DFT results

Mg3Zn2Cu in #65; LDA (remark: doubtful: it includes the strain energy of another functional's geometry); formation enthalpy -0.06 eV/atom
InAl4AsSb4 in R3m, +0.75% uniaxial strain along [11-20]; r2SCAN; lattice parameter a 4.352 Å; unit-cell edge length c 53.30 Å; theoretical density 4.449 g/cc; average nearest-neighbor distance 2.629 Å; shortest bond length from Sb to its first coordination sphere 2.655 Å; largest Sb–ligand distance in the first coordination shell 2.819 Å
Ga2STe2 in Cc; PBEsol; bulk modulus K 26 GPa
Sc4RuCo in I422; HSE06; minimum optical phonon frequency ω_min at the Γ point (imaginary modes negative) 95.33 cm⁻¹
ZrV2B2 in #139; SevenNet-0 (machine-learned potential); bulk modulus K 235 GPa
YZr2Al in #123; r2SCAN; density of electronic states g(E) within roughly 0.2 eV on either side of the Fermi level 0.846 states/eV per atom; intraband plasma frequency ω_p (isotropic average) 2.928 eV; Drude ħω_p (ab-plane component) 2.717 eV; Drude ħω_p (c-axis component) 3.309 eV; direction-averaged ρλ 22.74 10⁻¹⁶ Ω m²; in-plane ρλ product 25.61 10⁻¹⁶ Ω m²
Zr2C in P-31m; r2SCAN; theoretical density 6.323 g/cc; average nearest-neighbor distance 2.322 Å; lattice parameter a 5.740 Å; unit-cell edge length c 5.370 Å; average nearest-neighbor distance at the 6-coordinate C site 2.330 Å
8H-SiC in #186, uniaxially strained by +3% along [1-100], zero transverse strain; r2SCAN0; theoretical E_gap 3.45 eV [expt.: unstrained SiC (8H, P63mc): band gap = 2.86 eV (indirect, exciton gap)]